We ran GGA-PBEsol on silicon diselenide (Cc, monoclinic) and found that its mean distance between the selenium site and the 2 closest atoms is 2.300 Å.
We ran HSE on Rb2AuCuSe2 (C2/m, monoclinic) and found that its mean distance between the selenium site and the 2 closest atoms is 2.372 Å.